Simulation summary

1. unsupported 6-cation-layer HfO₂ (001) slab cleaved from the monoclinic P21/c phase, 2×1 cell, bare, doped with 1 La for Hf and 1 interstitial H per 53 Å² cell, dopants in the second cation layer: r2SCAN on r2SCAN+rVV10 geometries (remark: not checked against measurements; includes a lasting rearrangement of the host; includes a move of the H to the surface) solution energy (taking up hexagonal La2O3 and H2O and giving off monoclinic HfO2) 0.284 eV per La, change on doping in the vacuum-level step (face near the dopants minus far face) -0.22 eV
2. a free-standing (-111) film of 6 cation layers cut from monoclinic (P21/c) ZrO2, bare, doped with 1 La for Zr and 1 interstitial H per 44 Å² cell, dopants in the middle layers: r2SCAN on r2SCAN+rVV10 geometries (remark: not checked against measurements) solution energy (taking up hexagonal La2O3 and H2O and giving off monoclinic ZrO2) 0.817 eV per La, magnitude of the change on doping in the vacuum-level step 0.58 eV
3. a free-standing (100) film of 6 cation layers cut from polar orthorhombic (Pca21) Hf0.5Zr0.5O2, polar axis c, Hf and Zr in alternate planes, 1×2 cell, bare, doped with 2 La for Hf and 1 O vacancy per 51 Å² cell, dopants in the middle layers: LDA on r2SCAN+rVV10 geometries (remark: not checked against measurements; the doped film is only metastable) solution energy (taking up hexagonal La2O3 and giving off monoclinic HfO2) 0.809 eV per La